ScInGaAl2N5 (C2221) was studied in revM06 (remark: doubtful: it includes the strain energy of another functional's geometry), where its mixing energy relative to In2GaAl2N5 and Sc2GaAl2N5 in the I-4m2 structure equals -9.195 meV/atom.